At the r²SCAN+rVV10 level, I4/mmm La2BiO2(103) on R-3m CdCN2(11-20) (remark: this method failed a lab check: work of separation) shows a work of separation of 0.932 J/m².
According to r²SCAN+rVV10, a hexagonal GaN(112̄0)/orthorhombic ZnGeN₂(010) junction, fit 2 has a work of separation of 4.18 J/m², a shortest distance across of 1.89 Å and an interface dipole of -0.193 eV.
According to r²SCAN+rVV10, a monoclinic SrBi₂O₄(100)/rhombohedral GeTe(112̄0) junction has a work of separation of 0.321 J/m², a shortest distance across of 3.57 Å and an interface dipole of -0.329 eV.
According to r²SCAN+rVV10, a hexagonal ZnO(101̄0)/γ-Ca₂GeO₄(100) junction has a work of separation of 1.62 J/m², a shortest distance across of 2.02 Å and an interface dipole of 2.11 eV.
According to r²SCAN+rVV10, a tetragonal PrOI(001)/tetragonal Pb₂ZrTiO₆(110) [perovskite (100)] junction has a work of separation of 0.384 J/m², a shortest distance across of 3.23 Å and an interface dipole of -0.635 eV.
According to r²SCAN+rVV10, a NaCl-type InTe(110)/tetragonal ZnF₂(110) junction, fit 2 (remark: this method failed a lab check: work of separation) has a work of separation of 0.447 J/m².
According to r²SCAN+rVV10, an α-Ta(100)/cubic CdF₂(111) junction, fit 3 (remark: this method failed a lab check: work of separation) has a work of separation of 2.15 J/m².
At the r²SCAN+rVV10 level, Fm-3m NaBr(100) on Pnma LaAsTe(100), fit 2 shows a work of separation of 0.595 J/m², a shortest distance across of 2.99 Å and an interface dipole of 1.27 eV.
At the r²SCAN+rVV10 level, a hexagonal Re(101̄1)/monoclinic Pd₅B₂(100) junction, fit 2 shows a work of separation of 4.65 J/m², a shortest distance across of 2.66 Å and a contact potential of 0.233 eV.
According to r²SCAN+rVV10, a hexagonal MoTe₂(0001)/trigonal CaMg₂N₂(0001) junction has a work of separation of 0.571 J/m², a shortest distance across of 3.04 Å and an interface dipole of 0.789 eV.
According to r²SCAN+rVV10, a hexagonal Co(0001)/t-ZrO₂(101) junction (remark: this method failed a lab check: work of separation) has a work of separation of 1.37 J/m².
At the r²SCAN+rVV10 level, a β-Ta₂N(101̄0)/rhombohedral Ga₂O₃(011̄2) junction (remark: this method failed a lab check: work of separation) shows a work of separation of 3.06 J/m².